[r2SCAN+rVV10] Ge(100)-(2×1):H,OH (one of each per dimer, OH at the same end of every dimer in a row), band of the Ge-O stretch of OH bonded to Ge (2 modes per cell) at the reacting site before the step O-H* + Hf(NMe2)4 → O-Hf(NMe2)3* + HNMe2, A_cell = 1.3 nm²: ω_harm (intensity-weighted mean) = 651 cm-1, ω_harm (D in place of H) = 640 cm-1
[r2SCAN + T-matrix and Boltzmann transport] 4H-SiC (P63mc), I on C's site, 4H polytype, hexagonal (h) C site, charge +3, no free-carrier scattering, 1e20 defects/cm³, averaged over directions (remark: this method missed its lab check on dopants that give free carriers; the defect's scattering is probably a little low): phonon thermal conductivity at room temperature with mean free paths limited to 20 nm by boundary scattering = 23.3 W m⁻¹ K⁻¹, phonon thermal conductivity at room temperature with mean free paths limited to 100 nm by boundary scattering = 46.3 W m⁻¹ K⁻¹, phonon thermal conductivity at room temperature with mean free paths limited to 1000 nm by boundary scattering = 72.0 W m⁻¹ K⁻¹
[HSE06 on r2SCAN geometries] amorphous InGaZnO4 of low density (4.75 g/cm³), Zn atom (bonded to 4 O; to 5 O without the defect; 2.53 Å from the defect) at interstitial H (charge -1; as a hydroxyl; nearest metals In at 2.5 Å, Zn at 2.5 Å, In at 2.8 Å, Ga at 2.9 Å and In at 3.0 Å) (remark: such values missed their lab check; a learned potential made the glass; metals trap two of the electrons, and in HSE06 such forms are almost never as stable as charge +1): nuclear quadrupole coupling constant C_Q of ⁶⁷Zn = -22.1 MHz
[harmonic transition-state theory on r2SCAN+rVV10//rev-vdW-DF2] reaction HCl* + O* → OH* + Cl* on Al-terminated γ-TiAl(110) (remark: the same calculation in rev-vdW-DF2 missed its lab check on barriers; a lower minimum than the products' lies just after the saddle; the slab's lower magnetic state isn't used): log10 k_b (s⁻¹ per site, unit coverages) at 300 °C = 10.0
[HSE06 on r2SCAN geometries] amorphous indium-gallium oxide (1:2 In:Ga), O atom (bonded to 2 In and 1 Ga at 1.81 to 2.06 Å), non-defective cell, melt-quench realization 2 (remark: such values missed their lab check; a learned potential made the glass): ¹⁷O quadrupolar coupling constant C_Q = 5.44 MHz
[ωB97X-D3(BJ)] gaseous SiMe2(OiPr), name: isopropoxodimethylsilicon: zero-point energy = 4.714 eV
[harmonic transition-state theory on rev-vdW-DF2] the reaction AlH(CH3)* → AlH* + CH3* on Al/Co-terminated CoAl(110) (remark: this method missed its lab check on barriers): 200 °C forward rate constant, log10(k/s⁻¹) = -4.9, 300 °C forward rate constant, log10(k/s⁻¹) = -1.9, 400 °C forward rate constant, log10(k/s⁻¹) = 0.2, log10 k_b (s⁻¹ per site, unit coverages) at 300 °C = 4.7
[rev-vdW-DF2] reaction Ti(CH3CH(CH3)O)2* + H* → Ti(CH3CH(CH3)O)* + CH3CH(CH3)OH* on N/Ti-terminated TiN(100): TS Ti···O distance (bond cleavage) = 3.52 Å, O-H bond length in the transition state (forming bond) = 0.99 Å, magnitude of the imaginary vibrational wavenumber at the saddle point, slab kept rigid = 84 cm-1, net Bader charge on the adsorbate in the activated complex = 0.16 e, zero-point energy correction to the forward activation energy = 0.12 eV
[optB88-vdW//rev-vdW-DF2] NiI₂* → NiI* + I* step on the Ni-terminated δ-Ni₂Si(100) slab (axes b < a < c) (remark: this method puts whole depositions too far uphill): reaction energy for separately adsorbed reactants and products = -0.32 eV
[transition-state theory on r2SCAN+rVV10] amorphous ZrO2, reaction Zr-O + H2 → Zr-H + H-O of one molecule with one Zr-O bond, at one 2.12 Å bond picked as typical, with the attacked Zr bonded to 7 O, and the leaving O to 3 Zr at angles of 107° and 108° to the bond (remark: not checked against measurements; a learned potential made the glass; other bonds change too; may be several orders of magnitude too high; the search is unsure in glasses with a metal; the attacked bond doesn't fully break; no tunnelling or back reaction): common logarithm of the rate constant in s⁻¹ at T = 25 °C, given a molecule neighboring the bond = -4.6, log10 per-bond rate (s⁻¹, equilibrated with 1 bar of gas, 25 °C) = -34.1
[r2SCAN+rVV10] amorphous SiO₂ with a surface OH density of 4.1 nm⁻², O atom (in Cl2HOSi; bonded to H and Si; donating an H bond to O) of the adsorbed product of the step O-SiCl3* + H2O → O-SiCl2(OH)* + HCl (earlier: SiCl4 binds at O-H and loses Cl as HCl), surface coverage 0.69 nm⁻² (remark: one small patch, and a learned potential made the glass; the surface is metastable, as it has a lower form; the product may have lower forms): interatomic distance between bonded O and H atoms = 0.98 Å, interatomic distance between bonded O and Si atoms = 1.60 Å, H···acceptor distance of the hydrogen bond donated to O = 1.82 Å, Δz above the uppermost heavy atom of the adsorbate-free surface = 0.9 Å
[ωB97M-V//PBE0-D3(BJ)] gas-phase reaction SnCl(OiPr)3 → Sn(OiPr)3 + Cl: bond strength as the dissociation enthalpy at T = 298 K = 373.2 kJ mol⁻¹, Δ_rG (298 K, 1 bar) = 335 kJ mol⁻¹, Δ_rG (500 K, 1 bar) = 308 kJ mol⁻¹, Δ_rG (700 K, 1 bar) = 280 kJ mol⁻¹
[PBEsol on r2SCAN+rVV10 geometries] free-standing (111) slab of nonpolar orthorhombic (Pbcn) HfO₂ with 3 cation layers, indices defined for lattice constants 4.9, 5.7, 5.2 Å, nothing adsorbed (remark: not checked against measurements): E(parent bulk) − E(monoclinic P21/c bulk) = 133.1 meV per cation
[r2SCAN ΔSCF on r2SCAN+rVV10 geometries] amorphous Al₂O₃ with a surface OH density of 7.2 nm⁻², N atom (in C6H19AlN3; bonded to 2 C and Al, and to Al of the surface) of reacted Al(NMe2)3 (turned into C6H19AlN3 (with H from the slab, on Al and O)), surface coverage 0.90 nm⁻² (remark: not checked against measurements; one small patch, and a learned potential made the glass; the surface is metastable, as it has a lower form; other products may be lower): N 1s binding energy shift relative to N bonded to 2 C and Al in gas-phase Al(NMe2)3 = 0.71 eV, initial-state part of the N 1s shift (relative to N bonded to 2 C and Al in gaseous Al(NMe2)3) = 1.50 eV, final-state (screening) part of the N 1s shift (relative to N bonded to 2 C and Al in gaseous Al(NMe2)3) = -0.79 eV
[r2SCAN+rVV10] β phase of the clean GaAs(001)-c(4×4) surface, reaction SiH4(g) → SiH3* + H* (dissociative adsorption) at the two atoms of one dimer (bare As and bare As), middle dimer in its block, cell area 1.28 nm² (remark: other bonds change too): change in the product's energy relative to the separated reactants on including ZPE = 0.03 eV
[HSE06 ΔSCF on r2SCAN geometries] wurtzite aluminum nitride (No. 186), Mg-on-Al substitution adjacent to H at an interstitial site (Mg_Al–Hᵢ), charge 0, atom: Mg with 4 N at 2.01 to 2.13 Å, part of the defect (remark: such values missed their lab check, which had only other elements; the frozen core may make Mg's shifts 10 to 20% too large): Mg 2p BE shift referenced to the magnesium-on-aluminum defect with charge -1 = 1.31 eV